## Si on C's site near the interface of nitrided SiO2 on the polar faces of 4H-SiC, 0.4 Å into the 4H-SiC from interface 2, the C face, (000-1), of 4H-SiC against nitrided SiO2, at a site bonded to 1 O + 3 Si
TASK results
remark: one site in one model; a charge may be bound only by the small cell; the same calculation in HSE06 missed its lab check
effective correlation energy U (charge 0): 3.56 eV
effective correlation energy U (charge -1): 0.20 eV

## Ga-Zn-O in the amorphous phase (Ga:Zn at. ratio 2:1), H atom (neighbours Ga at 1.58 Å (which has 3 O), Zn at 1.90 Å (3 O); nearest O at 2.49 and 2.65 Å) at an O vacancy with one H 4.1 Å away (charge -1; as H on metal; the missing O was bonded to 2 Ga and 1 Zn; the metals nearest to the vacant site are Zn at 1.3 Å, Ga at 1.4 Å, Ga at 2.5 Å, Ga at 3.3 Å and Ga at 3.7 Å)
DFT (r2SCAN) results
remark: such values missed their lab check, which had only other elements; a learned potential made the glass; metals trap two of the electrons; includes a lasting rearrangement of the glass
quadrupole coupling C_Q of ²H: 0.072 MHz
field-gradient asymmetry η: 0.25

## adsorbed CH3CH(CH2)NC(CH3)NCH(CH3)CH3 on CoSi(100) (mixed Co/Si termination, 15.4 Si/nm² preadsorbed), supercell area of 1.56 nm²
optB88-vdW//rev-vdW-DF2 results
remark: the same calculation in rev-vdW-DF2 missed its lab check on clean surfaces; the surface itself rearranges; the layer rearranges into a lower form than its reference; an adsorbed state may be short-lived; the layer is metastable
formation energy (against CH4(g), NH3(g) and H2(g)): 4.63 eV
change in adsorption energy from the clean surface (positive if weaker): -0.13 eV

## gaseous Rh(NH2)(OAc)2, name: bis(acetato)(amido)rhodium
G0W0@ωB97X-D3(BJ)//ωB97X-D3(BJ) results
remark: not checked against measurements
binding energy of occupied level 1 (counted from the highest, with levels of like energy grouped): 8.7 eV
binding energy of occupied level 2 (counted from the highest, with levels of like energy grouped): 9.1 eV
binding energy of occupied level 3 (counted from the highest, with levels of like energy grouped): 9.8 eV
binding energy of occupied level 4 (counted from the highest, with levels of like energy grouped): 10.1 eV
binding energy of occupied level 5 (counted from the highest, with levels of like energy grouped): 11.0 eV
binding energy of occupied level 6 (counted from the highest, with levels of like energy grouped): 11.5 eV

## Ir(111) surface with a (2×2) overlayer of O in fcc hollows at 0.25 ML coverage, band of the C-C stretch of CH bonded to two C and Ru (the lower in wavenumber of 2 such; 2 modes per cell) at the reacting site after the step RuCp2 → C10H9Ru* + H* (RuCp2 dissociates at a C-H bond of a ring), 1.0 nm² surface cell
rev-vdW-DF2 results
remark: not checked against measurements; the product may have lower forms
infrared intensity (per cell, field normal to the surface): 0.5 km/mol

## orthorhombic (Pca2_1) HfO2(001) ferroelectric capacitor with Ti-terminated TiN(111) electrodes at zero bias, abrupt monodomain MFM stack, ferroelectric of 8 cation layers, rs-TiN strained to its lattice, P with respect to cubic fluorite
r²SCAN+rVV10 results
remark: this method missed its lab check; includes any change in the interface's bonding
change in the electron barrier on polarization switching (pointing away from the electrode minus toward it): -0.12 eV

## gas-phase dissociative electron attachment e⁻ + NbF4(OtBu) → NbF3(OtBu) + F⁻
PBE0-D3(BJ)//ωB97X-D3(BJ) results
remark: not checked against measurements
thermochemical threshold energy at 0 K: 2.07 eV

## IrSi in Pnma, vacancy-mediated migration of Zn, Si sublattice, paired with V_Si, lattice parameters b < a < c
DFT (r2SCAN) results
remark: not checked against measurements
solute-vacancy binding energy (positive if they attract): 0.23 eV

## substrate-free Hf0.5Zr0.5O2 film 6 cation layers thick, cut parallel to the (100) plane of the antipolar Pbca crystal, indexed using lattice parameters 10.0, 5.2 and 5.1 Å, alternating planes of hafnium and zirconium, uptake of 2 NH3 per 27 Å² cell on each face
one-shot HSE06 on r²SCAN+rVV10 orbitals and geometries results
remark: not checked against measurements; sensitive to the arrangement of H; the k-mesh can miss a band edge
ionisation energy (mean of both faces): 5.37 eV

## quartz-type GeO2, H at an interstitial site complexed with a F substitutional on O, charge +1, spin 1/2, about C1 symmetry, nucleus: F with 1 Ge at 1.72 Å, part of the defect, 3.08 Å from the atom with the most spin
hybrid DFT (HSE06) results
remark: this charge is never the stable one; in a test radical the isotropic part was over 25% off the all-electron value
isotropic ¹⁹F hyperfine coupling a: 5.78 MHz
axial ¹⁹F hyperfine coupling b (A∥ = a + 2b): 1.30 MHz

## R3m-phase InGaZnO4 doped on the Zn site at Lu/(Lu + Zn) = 11.1 at.% (1.4×10²¹ Lu atoms/cm³), crystalline, separate Ga and Zn layers, periodic dopants (q = 0), undoped r2SCAN cell, w/o SOC
TASK on r²SCAN geometries results
remark: not checked against measurements
Fermi level above the conduction band edge (undoped host with as many electrons in rigid bands): 1.249 eV
density of states at the Fermi level (undoped host with as many electrons in rigid bands): 2.1e+21 per eV per cm³

## bare tetragonal SrTiO3(001), SrO-ended, ordered monolayer of the thiol C6H6S (R-SH → RS* + H*, R = phenyl, H* on a surface anion), 3.3 molecules/nm², 1 per cell
optB88-vdW on rev-vdW-DF2 geometries results
remark: not checked against measurements
reaction energy per molecule (from the uncoated surface and the gas, negative if favourable): -1.89 eV

## m-HfO2, Li at an interstitial site complexed with an In substitutional on Hf, charge +1, spin 1/2, about C1 symmetry, nucleus: In with 7 O at 2.11 to 2.46 Å and 1 Li at 2.36 Å, part of the defect, 4.44 Å from the atom with the most spin
r²SCAN on HSE06 geometries results
quadrupole coupling eQVzz/h of ¹¹⁵In: 167 MHz
net spin on the atom (in its Voronoi cell): 0.003 electrons

## interstitial Nb atom in amorphous hydrogenated silicon nitride, a-SiN:H, containing 20 at.% H, in the 0 charge state, mean over the most stable site of each cell
HSE06 on r²SCAN geometries results
remark: not checked against measurements; the glass is a bond-switching model
solution energy (against a free Nb atom): -4.97 eV

## galena (PbS) in Fm-3m, interstitial B
DD-RSH-CAM results
distance from the B atom to its nearest neighbour, S (charge +3): 1.95 Å

## surface-hydroxylated bixbyite-structured In2O3(111) bearing 3.4 bridge-bonded OH per nm², F atom (in C5HF6O2; bonded to C; one of 6 alike) of reacted hexafluoroacetylacetone (enol) (split into C5HF6O2 (on In) and H (on O)), areal coverage of 0.56 per square nanometer
r²SCAN+rVV10 results
remark: other products may be lower
bond length F-C: 1.35 Å
height above the adsorbate-free surface's top heavy atom: 1.9 Å

## B replacing Si at the metastable coincidence-site interface between tetragonal MoSi2(110) and α-quartz SiO2(0001) with O termination, substituting for Si 2.5 Å from the interface plane, one solute atom per 1.59 nm², matched at 9:7 surface cells, rotated by 19°, SiO2 strained by 4.4% and 4%
DFT (r2SCAN) results
remark: not checked against measurements; an idealized interface, with no sites tried inside the SiO2; the partner has distorted; the clean interface may be only metastable; the host has moments that may be an artifact; the solute relaxes over 1 Å off that site
segregation energy from a substitutional site in bulk MoSi2 (negative if bound): -0.73 eV

## elementary step H2* → 2 H* on the Al/Rh-terminated (110) surface of RhAl bearing 8.9 preadsorbed CH3 per nm², supercell area of 1.01 nm²
optB88-vdW//rev-vdW-DF2 results
remark: the same calculation in rev-vdW-DF2 missed its lab check on clean surfaces' barriers; getting through the layer probably has a higher barrier; it binds differently on the clean surface
energy of the transition state less that on the clean surface, both relative to the gas: 0.60 eV

## α-AlF3(01-12) at its sixfold site, top Al atom (originally bonded to 6 F) carrying 1 CH3CN, 1.92 nm² cell
r²SCAN+rVV10 results
remark: a state may be metastable
Bader charge of the Al atom: 2.65 e
total Bader charge of the ligands: 0.05 e
outward displacement of the Al atom: -0.12 Å
length of the Al atom's shortest bond to the surface: 1.77 Å
number of the Al atom's remaining bonds to the surface: 5

## zinc-blende Si0.5Ge0.5, F at an interstitial site complexed with a P substitutional on Si, an ordered alloy, charge 0, Cs symmetry, local vibrational mode: the 5th highest of 7, in a phonon gap
DFT (r2SCAN) results
remark: its lab check passed, but had no case like this
harmonic wavenumber: 268 cm-1
harmonic wavenumber (³⁰Si in place of ²⁸Si at a Si 1.83 Å from the defect's F): 266 cm-1

## CrF3(01-12) at its fivefold site, reaction Cr* + 3 F* + 2 Sn(acac)2(g) → Cr vacancy + CrF(acac)2(g) + 2 SnF(acac)(g) at a top Cr atom (originally bonded to 5 F), 1.27 nm² cell
r²SCAN+rVV10 results
remark: this method missed its lab check on which materials etch; includes a rearrangement of the surface
overall reaction energy per atom removed: 4.14 eV

## wurtzite GaN in P6_3mc, Ge substitutional on Ga complexed with an As substitutional on N, charge +1, atom: Ge with 3 N at 1.88 Å and 1 As at 2.24 Å, part of the defect
r²SCAN ΔSCF results
remark: such values missed their lab check
core-level Ge 2p binding-energy shift (relative to Ge on Ga's site at charge +1): -0.36 eV
initial-state part of the Ge 2p shift (relative to Ge on Ga's site at charge +1): -0.13 eV
final-state (screening) part of the Ge 2p shift (relative to Ge on Ga's site at charge +1): -0.23 eV

## wurtzite ZnO containing 25 at.% cobalt relative to total cations, no applied stress, one SQS realization with cell contents Zn36Co12O48
DFT-PBEsol results
remark: not checked against measurements; an electronic state is unsure
lattice constant a: 3.219 Å
lattice constant c: 5.207 Å

## In-Zn-O in the amorphous phase (In:Zn at. ratio 1:5), In atom (bonded to 5 O; 3.60 Å from the defect) at an O vacancy holding one H (charge +1; as H on metal; the missing O was bonded to 4 Zn; nearest metals Zn at 1.9 Å, Zn at 2.0 Å, Zn at 2.1 Å, Zn at 2.1 Å and Zn at 3.5 Å)
DFT (r2SCAN) results
remark: not checked against measurements; a learned potential made the glass; without the cell's charged background, about 0.2 eV higher per unit of positive charge; with the core hole its sign may differ
initial-state In 1s binding-energy shift (relative to its element's mean in the defect-free film): -0.07 eV
initial-state In 1s binding-energy shift (relative to the same atom without the defect): 0.01 eV